DFT results

We ran DFT-r2SCAN on vacancy-mediated antimony diffusion in cubic CHf (space group Fm-3m) (on the C sublattice, in a pair with one C vacancy) and found that its net Bader charge of the Sb atom in the transition state is -0.58 e, its m_Sb at the TS is 0 μ_B, its V_rel (saddle point) is 29.2 Å³, its shortest Sb–C separation in the transition-state geometry is 2.11 angstrom and its shortest Sb–Hf separation in the transition-state geometry is 2.59 angstrom.
When the Sb_Ti defect in tetragonal Al3Ti (space group I4/mmm) is calculated with DFT-r2SCAN, the QTAIM atomic charge q(Sb) is -1.18 e, the Sb magnetic moment is 0 μ_B, the trace of the relaxation volume tensor is 13.1 Å³ and the closest Sb-Al contact is 2.81 angstrom.
We ran DFT-r2SCAN on cleavage through a sheet of Sb on N sites in the (10-10) plane of AlN (space group P63mc) (wurtzite structure, 1.62 Sb per nm² or 1 per 4 primitive cells of the plane, neutral cell, cut between atomic planes 1.79 Å apart, with Al and N outermost on both sides, with Sb in the crystal before cleaving) and found that its QTAIM atomic charge q(Sb) is -2.10 e, its closest Sb-Al contact is 2.365 angstrom and its length increase ΔL perpendicular to the sheet is 0.21 angstrom.